LDA on r²SCAN+rVV10 geometries gives an unsupported (001) nanosheet comprising 6 cationic layers of m-ZrO2 (P21/c) (2×1 cell, bare, 2 In_Zr + 1 V_O per 54 Å² cell, dopants in the second cation layer) (remark: not checked against measurements) a solution energy (taking up bixbyite In2O3 and giving off monoclinic ZrO2) of 0.721 eV per In and a change on doping in the vacuum-level step (face near the dopants minus far face) of -1.04 eV.
r²SCAN+rVV10 gives an isolated slab with 6 metal-atom layers built from bulk P42/nmc Hf0.5Zr0.5O2 in the (101) orientation (3.6 × 3.6 × 5.2 Å indexing cell, Hf,Zr alternating planes, bare, 2 In_Hf with 1 V_O per 45 Å² cell, dopants in the sub-surface cation layer) (remark: not checked against measurements; the doped film is only metastable) a solution energy (taking up bixbyite In2O3 and giving off monoclinic HfO2) of 0.137 eV per In and a change on doping in the vacuum-level step (face near the dopants minus far face) of -0.96 eV.
LDA on r²SCAN+rVV10 geometries gives an isolated slab of 6 cation layers cleaved from bulk rutile SnO2 (P42/mnm) along the (110) plane (p(2×1), clean surfaces, 2 substitutional In at Sn sites with 1 O vacancy per 43 Å² cell, dopants in the surface cation layer) (remark: not checked against measurements) a solution energy (taking up bixbyite In2O3 and giving off rutile SnO2) of 0.056 eV per In and a change on doping in the vacuum-level step (face near the dopants minus far face) of -0.73 eV.